Calculated properties

crystal, symmetry, theory, remark, result
In₃AsS₂Se₄, Cm, rVV10, doubtful, hole eff. mass (directional harmonic avg.) 0.745 mₑ
K₂CdBr₃Cl, Cm, DFT-r2SCAN, doubtful, hole eff. mass (directional harmonic avg.) 1.351 mₑ
CsYMgSe₃, Cmcm, DFT-r2SCAN, -, hole eff. mass (directional harmonic avg.) 0.810 mₑ; highest zone-center phonon frequency of the computed cell 346.2 cm-1
Mg₄Bi₆O₁₃, Amm2, DFT-PBEsol, doubtful, hole eff. mass (directional harmonic avg.) 2.156 mₑ
ordered Cs₀.₅Rb₀.₅Li₂As₀.₅P₀.₅, Pmm2, DFT-r2SCAN, doubtful, hole eff. mass (directional harmonic avg.) 0.506 mₑ
CsAsS₂, R3̄m, DFT-PBEsol, -, hole eff. mass (directional harmonic avg.) 0.533 mₑ; G_H 29.91 GPa; E_VRH 74.28 GPa; elastic modulus C11 87.55 GPa; elastic modulus C12 18.25 GPa
ordered Mg₀.₂Zn₀.₈Te, I4̄, DFT-r2SCAN, -, hole eff. mass (directional harmonic avg.) 0.268 mₑ
ordered Cd₀.₅Zn₀.₅S₀.₂₅Se₀.₇₅, Amm2, DFT-PBEsol, -, hole eff. mass (directional harmonic avg.) 0.202 mₑ; G_H 21.51 GPa; E_VRH 57.68 GPa; highest zone-center phonon frequency of the computed cell 275.5 cm-1; ν (Hill average) 0.341; longitudinal wave velocity of the polycrystalline aggregate 4.082 km/s
Rb4SSe, P4/mmm, DFT-PBEsol, doubtful, hole eff. mass (directional harmonic avg.) 2.590 mₑ
Li₂CdSiSe₂Te₂, Fmm2, DFT (LDA), -, hole eff. mass (directional harmonic avg.) 0.646 mₑ; G_H 13.61 GPa; E_VRH 36.32 GPa; ν (Hill average) 0.334; longitudinal wave velocity of the polycrystalline aggregate 3.425 km/s
SrYInSnO₆, R3, DFT-HSE06, doubtful, hole eff. mass (directional harmonic avg.) 2.484 mₑ
SrScPO, Pmc2₁, SG4, -, hole eff. mass (directional harmonic avg.) 0.473 mₑ; G_H 11.81 GPa; E_VRH 33.01 GPa; ν (Hill average) 0.398; longitudinal wave velocity of the polycrystalline aggregate 4.640 km/s; transverse wave speed c_T in a polycrystalline solid 1.912 km/s